DFT results

scalar-relativistic r²SCAN run on isolated neutral C–Hg atom pair, lowest electronic state found, unrestricted calculation finished: difference between the numbers of majority- and minority-spin electrons at 0.2 Å = 0.00, difference between the numbers of majority- and minority-spin electrons at 0.25 Å = 0.00, difference between the numbers of majority- and minority-spin electrons at 0.3 Å = 0.00, difference between the numbers of majority- and minority-spin electrons at 0.35 Å = 0.00, difference between the numbers of majority- and minority-spin electrons at 0.4 Å = 0.00, difference between the numbers of majority- and minority-spin electrons at 0.45 Å = 0.00
scalar-relativistic r²SCAN run on an isolated pair of neutral P and V atoms, lowest electronic state found, spin-unrestricted (remark: spin-contaminated, so the true ground state's may differ) finished: difference between the numbers of majority- and minority-spin electrons at 0.6 Å = 0.00, difference between the numbers of majority- and minority-spin electrons at 2 Å = 2
scalar-relativistic MP2 run on isolated neutral Be–Sc atom pair, lowest electronic state found, unrestricted calculation (remark: unlike r2SCAN's) finished: difference between the numbers of majority- and minority-spin electrons at 1.6 Å = 1
scalar-relativistic LDA run on isolated neutral Sr–Cd atom pair, lowest electronic state found, unrestricted calculation (remark: unlike r2SCAN's) finished: difference between the numbers of majority- and minority-spin electrons at 2.4 Å = 0.00, difference between the numbers of majority- and minority-spin electrons at 2.6 Å = 0.00
scalar-relativistic MP2 run on isolated neutral Al–K atom pair, lowest electronic state found, unrestricted calculation (remark: unlike r2SCAN's) finished: difference between the numbers of majority- and minority-spin electrons at 0.15 Å = 0.00, difference between the numbers of majority- and minority-spin electrons at 0.5 Å = 2, difference between the numbers of majority- and minority-spin electrons at 0.6 Å = 2, difference between the numbers of majority- and minority-spin electrons at 0.7 Å = 2, difference between the numbers of majority- and minority-spin electrons at 0.8 Å = 2
scalar-relativistic r²SCAN run on isolated neutral Ga–Rb atom pair, lowest electronic state found, unrestricted calculation finished: difference between the numbers of majority- and minority-spin electrons at 1.2 Å = 2, difference between the numbers of majority- and minority-spin electrons at 1.3 Å = 2, difference between the numbers of majority- and minority-spin electrons at 1.4 Å = 2, difference between the numbers of majority- and minority-spin electrons at 1.5 Å = 2, difference between the numbers of majority- and minority-spin electrons at 1.6 Å = 2, difference between the numbers of majority- and minority-spin electrons at 1.8 Å = 2
scalar-relativistic r²SCAN run on isolated neutral Na–Ni atom pair, lowest electronic state found, unrestricted calculation finished: difference between the numbers of majority- and minority-spin electrons at 0.15 Å = 1, difference between the numbers of majority- and minority-spin electrons at 0.2 Å = 1, difference between the numbers of majority- and minority-spin electrons at 0.25 Å = 1, difference between the numbers of majority- and minority-spin electrons at 0.3 Å = 1, difference between the numbers of majority- and minority-spin electrons at 0.35 Å = 1, difference between the numbers of majority- and minority-spin electrons at 0.4 Å = 1
scalar-relativistic Hartree-Fock run on isolated neutral P–K atom pair, lowest electronic state found, unrestricted calculation (remark: unlike r2SCAN's) finished: difference between the numbers of majority- and minority-spin electrons at 2 Å = 2
scalar-relativistic r²SCAN run on isolated neutral Mn–Hg atom pair, lowest electronic state found, unrestricted calculation finished: difference between the numbers of majority- and minority-spin electrons at 0.7 Å = 3, difference between the numbers of majority- and minority-spin electrons at 0.8 Å = 3, difference between the numbers of majority- and minority-spin electrons at 0.9 Å = 3, difference between the numbers of majority- and minority-spin electrons at 1 Å = 3, difference between the numbers of majority- and minority-spin electrons at 1.1 Å = 3, difference between the numbers of majority- and minority-spin electrons at 1.2 Å = 3
scalar-relativistic r²SCAN run on isolated neutral Sn–W atom pair, lowest electronic state found, unrestricted calculation finished: difference between the numbers of majority- and minority-spin electrons at 1 Å = 0.00, difference between the numbers of majority- and minority-spin electrons at 1.1 Å = 0.00, difference between the numbers of majority- and minority-spin electrons at 1.2 Å = 2, difference between the numbers of majority- and minority-spin electrons at 1.3 Å = 2, difference between the numbers of majority- and minority-spin electrons at 1.4 Å = 2, difference between the numbers of majority- and minority-spin electrons at 1.6 Å = 4
scalar-relativistic r²SCAN run on an isolated pair of neutral Hg atoms, lowest electronic state found, spin-unrestricted finished: difference between the numbers of majority- and minority-spin electrons at 1.1 Å = 2, difference between the numbers of majority- and minority-spin electrons at 1.2 Å = 2, difference between the numbers of majority- and minority-spin electrons at 1.3 Å = 2, difference between the numbers of majority- and minority-spin electrons at 1.4 Å = 2, difference between the numbers of majority- and minority-spin electrons at 1.5 Å = 2, difference between the numbers of majority- and minority-spin electrons at 1.6 Å = 0.00
scalar-relativistic r²SCAN run on isolated neutral Ga–Ta atom pair, lowest electronic state found, unrestricted calculation finished: difference between the numbers of majority- and minority-spin electrons at 1.4 Å = 2, difference between the numbers of majority- and minority-spin electrons at 1.5 Å = 2, difference between the numbers of majority- and minority-spin electrons at 1.6 Å = 2, difference between the numbers of majority- and minority-spin electrons at 1.8 Å = 2, difference between the numbers of majority- and minority-spin electrons at 2 Å = 4, difference between the numbers of majority- and minority-spin electrons at 2.2 Å = 6
scalar-relativistic CCSD(T) run on isolated neutral Mg–Ca atom pair, lowest electronic state found, unrestricted calculation (remark: unlike r2SCAN's) finished: difference between the numbers of majority- and minority-spin electrons at 0.125 Å = 0.00, difference between the numbers of majority- and minority-spin electrons at 0.15 Å = 0.00, difference between the numbers of majority- and minority-spin electrons at 0.2 Å = 2, difference between the numbers of majority- and minority-spin electrons at 0.8 Å = 2, difference between the numbers of majority- and minority-spin electrons at 0.9 Å = 2, difference between the numbers of majority- and minority-spin electrons at 1 Å = 2
scalar-relativistic CCSD(T) run on isolated neutral O–Hf atom pair, lowest electronic state found, unrestricted calculation (remark: unlike r2SCAN's) finished: difference between the numbers of majority- and minority-spin electrons at 0.4 Å = 0.00, difference between the numbers of majority- and minority-spin electrons at 0.6 Å = 2, difference between the numbers of majority- and minority-spin electrons at 0.7 Å = 2, difference between the numbers of majority- and minority-spin electrons at 0.8 Å = 2, difference between the numbers of majority- and minority-spin electrons at 1 Å = 0.00
scalar-relativistic r²SCAN run on isolated neutral B–C atom pair, lowest electronic state found, unrestricted calculation finished: difference between the numbers of majority- and minority-spin electrons at 0.25 Å = 1, difference between the numbers of majority- and minority-spin electrons at 0.3 Å = 1, difference between the numbers of majority- and minority-spin electrons at 0.35 Å = 1, difference between the numbers of majority- and minority-spin electrons at 0.4 Å = 1, difference between the numbers of majority- and minority-spin electrons at 0.45 Å = 1, difference between the numbers of majority- and minority-spin electrons at 0.5 Å = 1
scalar-relativistic r²SCAN run on isolated neutral O–Rh atom pair, lowest electronic state found, unrestricted calculation finished: difference between the numbers of majority- and minority-spin electrons at 0.15 Å = 3, difference between the numbers of majority- and minority-spin electrons at 0.2 Å = 3, difference between the numbers of majority- and minority-spin electrons at 0.25 Å = 3, difference between the numbers of majority- and minority-spin electrons at 0.3 Å = 3, difference between the numbers of majority- and minority-spin electrons at 0.35 Å = 3, difference between the numbers of majority- and minority-spin electrons at 0.4 Å = 3